Simulation summary

1. TiRu3B2 in Pmmn: r²SCAN crystal density 9.19 g/cm^3, E_hull (compound itself excluded from the hull) 72 meV atom⁻¹, cohesive energy 6.48 eV/atom, N(EF) 0.53 per eV per atom
2. V2OCl4 in P-1: r²SCAN+U+rVV10 crystal density 2.75 g/cm^3, E_hull (compound itself excluded from the hull) 134 meV atom⁻¹